First-principles data

## CdLiFrTeSe [C222_1]
PET-MAD-S 1.6+D3(BJ) (machine-learned potential) results
compression modulus: 23 GPa

## CaTi2Ir3 [P4/mmm]
PBEsol results
compression modulus: 158 GPa